Simulation summary

transition-state theory on r²SCAN+rVV10 run on Pt(111) at a terrace loading of 0.9 Br/nm², etch step *PtBr + *Br → PtBr2(g) (the Pt is an adatom, and takes Br from the terrace), 1.07 nm² cell (remark: not checked against measurements; a higher saddle may lie on the way; its electronic state is in doubt; the products lie above the transition state) finished: log10 of the rate constant of crossing the barrier in s⁻¹ (25 °C) = 8.9, log10 of the rate constant of crossing the barrier in s⁻¹ (250 °C) = 10.5, log10 of the rate constant of crossing the barrier in s⁻¹ (600 °C) = 11.4
transition-state theory on r²SCAN+rVV10 run on otherwise H-covered 4H-SiC(11-20), reaction CH3* + H* → CH4(g) (recombinative desorption) at two bonded surface atoms (Si-CH3 and C-H), 1.07 nm² cell (remark: this method missed its lab check on barriers) finished: log10 of the rate constant of crossing the barrier in s⁻¹ (1100 °C) = 1.3, log10 of the rate constant of crossing the barrier in s⁻¹ (1350 °C) = 3.3, log10 of the rate constant of crossing the barrier in s⁻¹ (1600 °C) = 4.7
transition-state theory on RPBE//r²SCAN+rVV10 run on Ir(111) at a terrace loading of 5.9 Cl/nm², etch step *IrCl2 + *Cl → IrCl3(g) (the Ir is an adatom, and takes Cl from the terrace), 1.02 nm² cell (remark: not checked against measurements; the products lie above the transition state) finished: log10 of the rate constant of crossing the barrier in s⁻¹ (25 °C) = 9.4, log10 of the rate constant of crossing the barrier in s⁻¹ (250 °C) = 10.7, log10 of the rate constant of crossing the barrier in s⁻¹ (600 °C) = 11.4
transition-state theory on HSE06-D3(BJ)//r²SCAN+rVV10 run on clean Si(001)-(2×1) with rebonded SB steps, reaction GeH4(g) → GeH3* + H* (dissociative adsorption) at two neighbouring rebonded atoms at a step's foot (bare Si and bare Si), 4.73 nm² cell (remark: r2SCAN+rVV10 missed its lab check on barriers; other bonds change too; the steps were kept buckled, though a level form with spins is lower in some methods) finished: log10 of the rate constant of crossing the barrier in s⁻¹ (from the adsorbed state, 400 °C) = 9.9, log10 of the rate constant of crossing the barrier in s⁻¹ (from the adsorbed state, 600 °C) = 10.4, log10 of the rate constant of crossing the barrier in s⁻¹ (from the adsorbed state, 800 °C) = 10.7, log10 of the rate constant of crossing the barrier in s⁻¹ (from the adsorbed state, 1000 °C) = 10.9
transition-state theory on rev-vdW-DF2//r²SCAN+rVV10 run on Si(001)-(2×1):H surface with SB steps of the rebonded type, bare only at the reaction site, reaction SiHCl3(g) → SiHCl2* + Cl* (dissociative adsorption; SiHCl2 goes to the Ge atom and Cl to the Si atom) at two neighbouring rebonded atoms at a step's foot (bare Si and bare Ge), 4.73 nm² cell (remark: r2SCAN+rVV10 missed its lab check on barriers) finished: log10 of the rate constant of crossing the barrier in s⁻¹ (from the adsorbed state, 800 °C) = 10.9, log10 of the rate constant of crossing the barrier in s⁻¹ (from the adsorbed state, 1000 °C) = 11.1
transition-state theory on ωB97M-V//r²SCAN+rVV10 run on α-cristobalite SiO2(101) with single silanols (one OH per surface Si) at 4.9 per nm², reaction O-HfCl3* + H2O2 → O-HfCl2(OOH)* + HCl (co-reactant's ligand exchange; following O-H* + HfCl4 → O-HfCl3* + HCl; the grafted Hf is bonded to one O and one OH of the surface), 1.63 nm² cell (remark: r2SCAN+rVV10 missed its lab check on barriers; the products lie above the transition state) finished: log10 of the rate constant of crossing the barrier in s⁻¹ (from the adsorbed state, 400 °C) = 4.2
transition-state theory on rev-vdW-DF2//r²SCAN+rVV10 run on Ge(110), with one H on each top Ge atom, etch step (*Ge)(*GeH)2GeH + HF(g) + H2O(g) → (*Ge)(*GeH)2GeF + H2(g) + H2O(g) (HF replacing H, with H2O as the proton's relay), 1.36 nm² cell (remark: r2SCAN+rVV10 missed its lab check on barriers) finished: log10 of the rate constant of crossing the barrier in s⁻¹ (from the adsorbed state, 25 °C) = -9.8, log10 of the rate constant of crossing the barrier in s⁻¹ (from the adsorbed state, 250 °C) = -0.9, log10 of the rate constant of crossing the barrier in s⁻¹ (from the adsorbed state, 600 °C) = 3.7
transition-state theory on ωB97M-V//r²SCAN+rVV10 run on β-Si3N4(0001) with 6.0 NH2 and 6.0 NH per nm², reaction N-H* + Hf(NMe2)4 → N-Hf(NMe2)3* + HNMe2 (first ligand exchange), 1.50 nm² cell (remark: r2SCAN+rVV10 missed its lab check on barriers) finished: log10 of the rate constant of crossing the barrier in s⁻¹ (from the adsorbed state, 100 °C) = 2.6, log10 of the rate constant of crossing the barrier in s⁻¹ (from the adsorbed state, 200 °C) = 4.7, log10 of the rate constant of crossing the barrier in s⁻¹ (from the adsorbed state, 300 °C) = 6.1, log10 of the rate constant of crossing the barrier in s⁻¹ (from the adsorbed state, 400 °C) = 7.1
transition-state theory on rev-vdW-DF2//r²SCAN+rVV10 run on clean AlN(0001)-2×2 with Al adatoms, reaction NH3(g) → NH2* + H* (dissociative adsorption; NH2 goes to the Al rest atom and H to the Al adatom) at an adatom and the nearest rest atom (bare Al and bare Al), 1.00 nm² cell (remark: r2SCAN+rVV10 missed its lab check on barriers) finished: log10 of the rate constant of crossing the barrier in s⁻¹ (from the adsorbed state, 1100 °C) = 10.3, log10 of the rate constant of crossing the barrier in s⁻¹ (from the adsorbed state, 1350 °C) = 10.7, log10 of the rate constant of crossing the barrier in s⁻¹ (from the adsorbed state, 1600 °C) = 11.0
transition-state theory on rev-vdW-DF2//r²SCAN+rVV10 run on hydroxylated α-Al2O3(0001) with 15.3 bridging OH/nm², reaction O-H* + SiMe3Cl → O-SiMe3* + HCl (first ligand exchange), 1.37 nm² cell (remark: r2SCAN+rVV10 missed its lab check on barriers; a lower path may exist) finished: log10 of the rate constant of crossing the barrier in s⁻¹ (from the adsorbed state, 100 °C) = -9.6, log10 of the rate constant of crossing the barrier in s⁻¹ (from the adsorbed state, 200 °C) = -4.8, log10 of the rate constant of crossing the barrier in s⁻¹ (from the adsorbed state, 300 °C) = -1.7, log10 of the rate constant of crossing the barrier in s⁻¹ (from the adsorbed state, 400 °C) = 0.5
transition-state theory on rev-vdW-DF2//r²SCAN+rVV10 run on clean Si0.75Ge0.25(001)-(2×1), reaction AsH3(g) → AsH2* + H* (dissociative adsorption) at the two atoms of one dimer (bare Si and bare Si), 2.41 nm² cell (remark: r2SCAN+rVV10 missed its lab check on barriers; one random arrangement of the alloy) finished: log10 of the rate constant of crossing the barrier in s⁻¹ (from the adsorbed state, 800 °C) = 10.1, log10 of the rate constant of crossing the barrier in s⁻¹ (from the adsorbed state, 1000 °C) = 10.5
transition-state theory on r²SCAN+rVV10 run on fluorinated β-Ga2O3 (010) surface with an F coverage of 11.6 nm⁻², ligand transfer F* + HBr → Br* + HF, which hands Br to a top Ga atom (originally bonded to 3 F and 2 O), 1.37 nm² cell (remark: this method missed its lab check on barriers; the barrier may be largely the molecule's release from another site; the surface is metastable, as it has a lower form) finished: log10 of the rate constant of crossing the barrier in s⁻¹ (from the adsorbed state, 150 °C) = 11.3, log10 of the rate constant of crossing the barrier in s⁻¹ (from the adsorbed state, 250 °C) = 11.6, log10 of the rate constant of crossing the barrier in s⁻¹ (from the adsorbed state, 350 °C) = 11.8
transition-state theory on rev-vdW-DF2//r²SCAN+rVV10 run on otherwise adsorbate-free Si0.25Ge0.75(001) 2×1 surface, epitaxially strained to Si (−3.0%), reaction H* + H* → H2(g) (recombinative desorption) at the two atoms of one dimer (Si-H and Si-H), 2.36 nm² cell (remark: r2SCAN+rVV10 missed its lab check on barriers; one random arrangement of the alloy) finished: log10 of the rate constant of crossing the barrier in s⁻¹ (300 °C) = -5.8, log10 of the rate constant of crossing the barrier in s⁻¹ (400 °C) = -2.9, log10 of the rate constant of crossing the barrier in s⁻¹ (500 °C) = -0.8
transition-state theory on r²SCAN+rVV10 run on W(110) with 5.3 Cl per nm² on its terrace, etch step *WOCl3 + *Cl → WOCl4(g) (the W is an adatom, and takes Cl from the terrace), 1.13 nm² cell (remark: not checked against measurements; the products lie above the transition state) finished: log10 of the rate constant of crossing the barrier in s⁻¹ (25 °C) = -0.3, log10 of the rate constant of crossing the barrier in s⁻¹ (250 °C) = 5.3, log10 of the rate constant of crossing the barrier in s⁻¹ (600 °C) = 8.2
transition-state theory on r²SCAN+rVV10 run on Ta(110) at a terrace loading of 3.3 Cl/nm², etch step *TaCl3 + *Cl → TaCl4(g) (the Ta is an adatom, and takes Cl from the terrace), 1.23 nm² cell (remark: not checked against measurements; a structure isn't fully relaxed; its electronic state is in doubt; the products lie above the transition state) finished: log10 of the rate constant of crossing the barrier in s⁻¹ (25 °C) = -2.8, log10 of the rate constant of crossing the barrier in s⁻¹ (250 °C) = 4.0, log10 of the rate constant of crossing the barrier in s⁻¹ (600 °C) = 7.7
transition-state theory on r²SCAN+rVV10 run on Ru(0001) with 1.0 Br per nm² on its terrace, etch step *RuBr + *Br → RuBr2(g) (the Ru is an adatom, and takes Br from the terrace), 1.01 nm² cell (remark: not checked against measurements; a higher saddle may lie on the way; the products lie above the transition state) finished: log10 of the rate constant of crossing the barrier in s⁻¹ (25 °C) = 8.5, log10 of the rate constant of crossing the barrier in s⁻¹ (250 °C) = 10.1, log10 of the rate constant of crossing the barrier in s⁻¹ (600 °C) = 10.9
transition-state theory on RPBE//r²SCAN+rVV10 run on Mo(110) at a terrace loading of 5.4 Cl/nm², etch step *MoCl3 + *Cl → MoCl4(g) (the Mo is an adatom, and takes Cl from the terrace), 1.12 nm² cell (remark: not checked against measurements; a structure isn't fully relaxed; its electronic state is in doubt; the products lie above the transition state) finished: log10 of the rate constant of crossing the barrier in s⁻¹ (25 °C) = 8.5, log10 of the rate constant of crossing the barrier in s⁻¹ (250 °C) = 10.1, log10 of the rate constant of crossing the barrier in s⁻¹ (600 °C) = 11.0
transition-state theory on r²SCAN+rVV10 run on hydroxylated wurtzite ZnO(0001), with 5.6 bridging OH per nm², reaction O-H* + Sn(iPr)(NMe2)3 → O-Sn(iPr)(NMe2)2* + HNMe2 (first ligand exchange), 1.08 nm² cell (remark: this method missed its lab check on barriers; the polar slab has an unscreened field; the products lie above the transition state) finished: log10 of the rate constant of crossing the barrier in s⁻¹ (from the adsorbed state, 100 °C) = 11.3, log10 of the rate constant of crossing the barrier in s⁻¹ (from the adsorbed state, 200 °C) = 11.7, log10 of the rate constant of crossing the barrier in s⁻¹ (from the adsorbed state, 300 °C) = 11.9, log10 of the rate constant of crossing the barrier in s⁻¹ (from the adsorbed state, 400 °C) = 12.1